Calculated properties

| crystal | system | functional | remark | result |
|---|---|---|---|---|
| interfacial As dangling bond backed by two Ga and one Al, with H added, in Al₂O₃ on As-terminated GaAs(001) | 1.0 Å deep in GaAs, measured from interface 2, its As-terminated (001) bottom face adjoining Al₂O₃ | r2SCAN meta-GGA | one site in one model; one charge is only metastable; a lower structure may be missing; leaves out a rebonding of the stack that the other functionals include; the same calculation in HSE06 missed its lab check | transition level above valence band of GaAs (+2/0) -0.07 eV |
| interfacial As dangling bond backed by three Ga, with F added, in HfO₂/GaAs(110) | 0.9 Å into GaAs from interface 1 (top (110) face of GaAs, in contact with HfO₂) | HSE06 hybrid DFT | one site in one model; one charge is only metastable; a lower structure may be missing; the passivant doesn't stay bonded at the defect; the defect moves or rebonds away from this site; this method missed its lab check | transition level above valence band of GaAs (-1/-2) -0.21 eV |
| near-interface H_i at the GaAs(001)/pseudomorphic In₀.₅Ga₀.₅P interface | d = 5.3 Å from interface 1 into In₀.₅Ga₀.₅P, 1 P bond(s) for q = +1, 1 Ga bond(s) for q = -1 | r2SCAN meta-GGA | one site in one model; one charge is only metastable; its depth differs with its charge; the same calculation in HSE06 missed its lab check | transition level above valence band of GaAs (+1/0) 0.93 eV |